Calculated properties

## α-SmB3O6
DFT (r2SCAN) results
Bader partial charge averaged over Sm sites: 2.33 e
Bader partial charge averaged over B sites: 2.44 e
Bader partial charge averaged over O sites: -1.61 e

## C18H8N4O2 [No. 12]
r2SCAN+rVV10 results
abs(CQ) for N: 5.14 MHz
max. NQR freq. (N): 4.45 MHz

## KCeSe4 [No. 125]
r2SCAN+rVV10 results
ρ_calc: 4.91 g/cm^3

## Ba2Pt4GaGe3 [P-4m2]
DFT (r2SCAN) results
NN Pt–Ge separation: 2.57 Å
NN Pt–Ga separation: 2.58 Å
NN Ba–Ga separation: 3.40 Å

## Pt5Cu [No. 65]
DFT (r2SCAN) results
formation enthalpy: -0.10 eV atom⁻¹

## Sc2ZrNiCu2In3 [No. 38]
DFT (r2SCAN) results
ε2^inter(3 eV): 13
ε2^inter(5 eV): 8.2

## BaAc2Mn2O7 [No. 139]
r2SCAN+U results
ε2^inter(3 eV): 1.0
ε2^inter(5 eV): 1.3

## YAgSn [No. 186]
DFT (r2SCAN) results
volume-normalized absorption cross section of a small nanosphere in water (400–700 nm): 13 μm²/μm³
volume-normalized absorption cross section of a small nanosphere in water (700–1350 nm): 2.6 μm²/μm³

## YAl6 [No. 125]
DFT (r2SCAN) results
formation enthalpy: -0.18 eV atom⁻¹

## YPt2Cu [P4/mmm]
DFT (r2SCAN) results
plasma frequency: 3.89 eV
root-mean-square Fermi velocity: 7.87 ×10⁵ m/s
ρ0 × λ: 27.5 ×10⁻¹⁶ Ω m²
smallest principal plasma frequency: 3.73 eV
largest intraband plasma frequency: 4.18 eV
figure of merit ρλ along the optimal transport axis: 23.6 ×10⁻¹⁶ Ω m²

## CaLa3As4 [No. 221]
r2SCAN+rVV10 results
free-carrier plasma energy without interband screening: 2.85 eV
first (lowest) plasmon energy: 10.36 eV
opaque-surface solar absorptance α_sol: 67 %
luminous transmittance of a 10 nm thick film: 57 %
mean interband ε″ (800–2500 nm): 7.9

## SrMg3SnN4 [No. 8]
DFT (r2SCAN) results
hole effective mass along the b axis: 0.57 m0
mh at 6° to [100]: 6.7 m0
hole effective mass at 6° from the c* axis: 42 m0